DFT results

According to HSE06, half-Heusler HfCoSb has a calculated least direct gap of 2.49 eV.
At the HSE06 level, Li4CdGe2TeSe6 (Cc) shows a calculated least direct gap of 2.69 eV and a calculated band gap with spin-orbit coupling of 2.54 eV.
According to HSE06, trigonal Ba3Ga3PaGe2O14 (P321) has a calculated least direct gap of 5.32 eV.
At the HSE06 level, monoclinic Na6(BO4)(BO3) (Pc) shows a calculated least direct gap of 4.91 eV, a density of 2.47 g/cm³ and an energy above competing phases of 54 meV/atom.